{"compound": "4-cation-layer rutile (P42/mnm) SnO2(110) slab in vacuum", "system": "2×1 cell, with 1 × (O replaced by 2 Cl) on each face per 43 Å² cell", "method": "r²SCAN+rVV10", "remark": "not checked against measurements", "mean effective coordination number CN_eff for cation plane 1 from the top surface and its counterpart from the bottom surface": 5.6, "mean effective coordination number CN_eff for cation plane 2 from the top surface and its counterpart from the bottom surface": 6.0}